Calculated properties

We ran r2SCAN on BaNi2Si2O7 (I4/mmm) (remark: not the ground state) and found that its lowest optical phonon at the zone centre (negative if imaginary) is -314.1 cm⁻¹.
When Pt2ScZn (P4/mmm) is calculated with HSE06, the lowest optical phonon at the zone centre (negative if imaginary) is 101.8 cm⁻¹.
We ran MACE-MPA-0 (machine-learned potential) on CuZnZr4 (P4/mmm) and found that its lowest optical phonon at the zone centre (negative if imaginary) is 80.33 cm⁻¹.
We ran r2SCAN on GaInO7Zn4 (P6_3/mmc) (+3% uniaxial strain along [1-100]) and found that its lowest optical phonon at the zone centre (negative if imaginary) is 25.45 cm⁻¹, its mean electronic relative permittivity is 4.177 and its long-wavelength refractive index (mean over directions) is 2.044.
We ran r2SCAN on Al3As5Ga2 (R3m) and found that its lowest optical phonon at the zone centre (negative if imaginary) is 47.61 cm⁻¹.
We ran BEEF-vdW on MnAlSi (I4mm) and found that its lowest optical phonon at the zone centre (negative if imaginary) is 302.5 cm⁻¹.
We ran MACE-MPA-0 (machine-learned potential) on Cd2Mn5Te7 (R3m) (remark: not the ground state) and found that its lowest optical phonon at the zone centre (negative if imaginary) is 17.07 cm⁻¹.
When MoO6Zn3 (R3) is calculated with r2SCAN+D3(BJ)-ATM, the lowest optical phonon at the zone centre (negative if imaginary) is 66.68 cm⁻¹, the mean electronic relative permittivity is 5.599, the long-wavelength refractive index (mean over directions) is 2.366 and the birefringence (extraordinary less ordinary index) is -0.095.
We ran PBEsol on CaCrMnP2 (I-4m2) (-3% biaxial strain in the (100) plane) and found that its lowest optical phonon at the zone centre (negative if imaginary) is 210.9 cm⁻¹.
We ran PET-OMat-S (machine-learned potential) on GaScZn2 (P4/mmm) and found that its lowest optical phonon at the zone centre (negative if imaginary) is 109.4 cm⁻¹.
We ran PBEsol on Si4GeSn3 (R3m) (-2% biaxial strain in the (0001) plane) and found that its lowest optical phonon at the zone centre (negative if imaginary) is 28.52 cm⁻¹.
When double perovskite La2LiNbO6 (+1.5% shear strain between [001] and [010]) is calculated with PET-OMAD-S+D3(BJ) (machine-learned potential), the lowest optical phonon at the zone centre (negative if imaginary) is 77.84 cm⁻¹.
We ran SevenNet-0 (machine-learned potential) on InAl3AsSb3 (Cm) (+3% biaxial strain in the (001) plane) and found that its lowest optical phonon at the zone centre (negative if imaginary) is 49.36 cm⁻¹.
We ran HSE06 on La2NiO2 (I4/mmm) and found that its lowest optical phonon at the zone centre (negative if imaginary) is 78.25 cm⁻¹.
We ran PET-OMat-S (machine-learned potential) on Sn2GeSi5 (P3m1) and found that its lowest optical phonon at the zone centre (negative if imaginary) is 46.01 cm⁻¹.
When Rb3CuI2 (Immm) (+0.5% biaxial strain in the (001) plane) is calculated with LDA+U, the lowest optical phonon at the zone centre (negative if imaginary) is 33.17 cm⁻¹.